Simulation summary

Within r²SCAN+U, the (310) surface of TbMnO4 (space group I41/amd) is found to have a surface energy γ of 0.77 J m-2.